Calculated properties

the reaction Ru(acac)2* → Ru(acac)* + acac* on Al-terminated RuAl(100), acac: acetylacetonate by harmonic transition-state theory on RPBE//rev-vdW-DF2 -> log10 of the forward rate constant in s⁻¹ (200 °C) 6.4, log10 of the forward rate constant in s⁻¹ (300 °C) 7.7, log10 of the forward rate constant in s⁻¹ (400 °C) 8.5, log10 of the backward rate constant in s⁻¹ (300 °C, per site at unit coverages) 8.1